Calculated properties

CdHgS2 in #8 was studied in DFT-PBEsol, where its polycrystalline shear modulus in the Voigt-Reuss-Hill approximation equals 16.47 GPa, its E_VRH equals 45.30 GPa, its highest Γ-point phonon frequency of the simulation cell equals 292.5 1/cm, its mixing enthalpy with respect to P63mc CdS and P63mc HgS equals 2.907 meV/atom, its Voigt-Reuss-Hill Poisson ratio ν_VRH equals 0.376 and its longitudinal wave velocity of the polycrystalline aggregate equals 3.644 km/s.